Calculated properties

Mg2Au3Ga in P-3m1 by DFT-r2SCAN → average Bader volume per Mg atom 5.6 Å3, average Bader volume per Au atom 25.8 Å3, average Bader volume per Ga atom 14.3 Å3
Cu3(SeO3)2Cl2 in P-1 by r²SCAN+U → average Bader volume per Cu atom 10.4 Å3, average Bader volume per Se atom 15.7 Å3, average Bader volume per Cl atom 30.5 Å3, average Bader volume per O atom 13.2 Å3
Ba3Zn4Si4 in Immm by DFT-r2SCAN → average Bader volume per Ba atom 26.8 Å3, average Bader volume per Zn atom 19.0 Å3, average Bader volume per Si atom 26.5 Å3
ordered Hf0.5Ti0.5TaB2 in Pmm2 by DFT-r2SCAN → average Bader volume per Hf atom 13.5 Å3, average Bader volume per Ti atom 10.1 Å3, average Bader volume per Ta atom 13.2 Å3, average Bader volume per B atom 10.5 Å3
CdPo in F-43m by r²SCAN+rVV10 → average Bader volume per Cd atom 26.8 Å3, average Bader volume per Po atom 48.6 Å3
Li4Mg2HgGa in P-4m2 by DFT-r2SCAN → average Bader volume per Li atom 4.0 Å3, average Bader volume per Mg atom 10.1 Å3, average Bader volume per Hg atom 53.6 Å3, average Bader volume per Ga atom 51.8 Å3
RbKPbS2 in C2/m by r²SCAN+rVV10 → average Bader volume per Rb atom 29.7 Å3, average Bader volume per K atom 22.8 Å3, average Bader volume per Pb atom 32.8 Å3, average Bader volume per S atom 40.2 Å3
Y2RuPd in Fm-3m by DFT-r2SCAN → average Bader volume per Y atom 14.8 Å3, average Bader volume per Ru atom 27.0 Å3, average Bader volume per Pd atom 24.7 Å3
K2Sc2US6 in C2/m by r²SCAN+rVV10 → average Bader volume per K atom 21.6 Å3, average Bader volume per Sc atom 10.2 Å3, average Bader volume per U atom 19.3 Å3, average Bader volume per S atom 32.3 Å3
Hf3Ni2Rh in Cmmm by DFT-r2SCAN → average Bader volume per Hf atom 14.0 Å3, average Bader volume per Ni atom 17.6 Å3, average Bader volume per Rh atom 20.8 Å3
α-ZnC2O4·2H2O by r²SCAN+rVV10 → average Bader volume per Zn atom 8.9 Å3, average Bader volume per H atom 1.7 Å3, average Bader volume per C atom 5.0 Å3, average Bader volume per O atom 15.0 Å3
ScGa in I4_1/amd by DFT-r2SCAN → average Bader volume per Sc atom 12.7 Å3, average Bader volume per Ga atom 27.1 Å3
GaAl2(PO4)3 in C2 by DFT-r2SCAN → average Bader volume per Ga atom 8.6 Å3, average Bader volume per Al atom 3.5 Å3, average Bader volume per P atom 2.7 Å3, average Bader volume per O atom 17.4 Å3
KBOF2 in P2_1/c by DFT-r2SCAN → average Bader volume per K atom 19.1 Å3, average Bader volume per B atom 1.1 Å3, average Bader volume per O atom 14.6 Å3, average Bader volume per F atom 15.4 Å3
Li2Ba2CeSe5 in C2/m by r²SCAN+rVV10 → average Bader volume per Li atom 3.6 Å3, average Bader volume per Ba atom 27.6 Å3, average Bader volume per Ce atom 19.7 Å3, average Bader volume per Se atom 38.0 Å3
Ca4HfTa3N8 in R-3m by DFT-r2SCAN → average Bader volume per Ca atom 11.2 Å3, average Bader volume per Hf atom 10.7 Å3, average Bader volume per Ta atom 10.8 Å3, average Bader volume per N atom 13.4 Å3
Rb2CaCe2S6 in C2/m by r²SCAN+rVV10 → average Bader volume per Rb atom 28.9 Å3, average Bader volume per Ca atom 13.7 Å3, average Bader volume per Ce atom 18.5 Å3, average Bader volume per S atom 34.8 Å3
MnF5 in P2_1 by r²SCAN+U+rVV10 → average Bader volume per Mn atom 5.9 Å3, average Bader volume per F atom 13.4 Å3
Ca4Ni3(CN)2C in C2/m by DFT-r2SCAN → average Bader volume per Ca atom 13.6 Å3, average Bader volume per Ni atom 18.2 Å3, average Bader volume per C atom 12.1 Å3, average Bader volume per N atom 16.2 Å3
NbRuTe4 in Pmn2_1 by r²SCAN+rVV10 → average Bader volume per Ru atom 16.9 Å3, average Bader volume per Nb atom 14.7 Å3, average Bader volume per Te atom 30.9 Å3
Ba2Pd6ZnAs in C2/m by DFT-r2SCAN → average Bader volume per Ba atom 26.5 Å3, average Bader volume per Pd atom 21.8 Å3, average Bader volume per Zn atom 15.6 Å3, average Bader volume per As atom 19.0 Å3
Bi2FePdO6 in P21/c by r²SCAN+U → average Bader volume per Bi atom 16.6 Å3, average Bader volume per Fe atom 7.5 Å3, average Bader volume per Pd atom 12.5 Å3, average Bader volume per O atom 11.9 Å3
La2V3Ge4 in P2_1/c by DFT-r2SCAN → average Bader volume per La atom 21.2 Å3, average Bader volume per V atom 13.4 Å3, average Bader volume per Ge atom 23.6 Å3
BaTl2Sb in P4mm by r²SCAN+rVV10 → average Bader volume per Ba atom 29.1 Å3, average Bader volume per Tl atom 33.0 Å3, average Bader volume per Sb atom 41.6 Å3
Mg2Cu2Si in C2/c by DFT-r2SCAN → average Bader volume per Mg atom 6.1 Å3, average Bader volume per Cu atom 20.2 Å3, average Bader volume per Si atom 24.0 Å3
MoRuRhIr in Pmmm by DFT-r2SCAN → average Bader volume per Mo atom 12.2 Å3, average Bader volume per Ru atom 13.9 Å3, average Bader volume per Rh atom 14.1 Å3, average Bader volume per Ir atom 16.3 Å3
CaIr2Si2 in I4/mmm by DFT-r2SCAN → average Bader volume per Ca atom 12.5 Å3, average Bader volume per Ir atom 22.7 Å3, average Bader volume per Si atom 12.7 Å3
La2Co2O7 in I-4 by r²SCAN+U → average Bader volume per La atom 17.5 Å3, average Bader volume per Co atom 7.8 Å3, average Bader volume per O atom 12.9 Å3
K4Na2BiP in P-6m2 by r²SCAN+rVV10 → average Bader volume per K atom 25.5 Å3, average Bader volume per Na atom 14.0 Å3, average Bader volume per Bi atom 78.4 Å3, average Bader volume per P atom 65.1 Å3
NbOBr3 in P-42_1m by r²SCAN+rVV10 → average Bader volume per Nb atom 11.3 Å3, average Bader volume per O atom 14.7 Å3, average Bader volume per Br atom 34.7 Å3
CoNiCuGa in F-43m by DFT-r2SCAN → average Bader volume per Co atom 11.4 Å3, average Bader volume per Ni atom 11.9 Å3, average Bader volume per Cu atom 11.1 Å3, average Bader volume per Ga atom 11.8 Å3
KLaPo2 in R-3m by r²SCAN+rVV10 → average Bader volume per K atom 23.0 Å3, average Bader volume per La atom 24.8 Å3, average Bader volume per Po atom 57.5 Å3